Computed values

According to PET-OMat-S (machine-learned potential), TaIrSi (F-43m, No. 216) has a K0 of 205 GPa.
At the HSE level, Y3CoAl3Si2 (P-62m) shows a K0 of 102 GPa.
According to PET-OMat-S (machine-learned potential), ordered Ta₀.₅Nb₁.₅CN (P-6m2, No. 187) has a K0 of 300 GPa.
At the SevenNet-l3i5 (machine-learned potential) level, Y₆C₃Se₂S (C2/m, No. 12) shows a K0 of 99 GPa.
At the SevenNet-l3i5 (machine-learned potential) level, Ta2AgAl (I4/mmm) shows a K0 of 177 GPa.
At the GGA-PBEsol level, InAl₇N₅As₂P (Pm, No. 6) shows a K0 of 116 GPa.
According to GGA-PBEsol, ordered Zn₀.₂Hg₀.₈Se (I-4, No. 82) has a K0 of 54 GPa.
According to MACE-MPA-0 (machine-learned potential), MgPt₂Al (I4/mmm, No. 139) has a K0 of 161 GPa.
At the MACE-MPA-0 (machine-learned potential) level, CsK2AsO4 (I-42m) shows a K0 of 31 GPa.
At the vdW-DF level, Sr₂BaAl (P4mm, No. 99) shows a K0 of 19 GPa.
According to MACE-MPA-0 (machine-learned potential), La₂NiGa (R3m, No. 160) (remark: doubtful: it relaxed to a cell whose proportions differ from the given one's by over 8%) has a K0 of 45 GPa.
According to HISS, Cs₂FeF₅ (P4/mmm, No. 123) has a K0 of 24 GPa.